First-principles data

formula & case & theory & zero-point energy EZP [eV] \\
\hline
gaseous MoMeCl5⁺ & doublet, rearranged, cation of: pentachloro(methyl)molybdenum & ωB97X-D3(BJ) & 1.242 \\
gaseous Zn(allyl)⁺ & singlet, cation of: (allyl)zinc & ωB97X-D3(BJ) & 1.914 \\